InAlPAs (space group Pmm2) / PET-MAD-S 1.6 (machine-learned potential) / volume: 24.2 Å³ per atom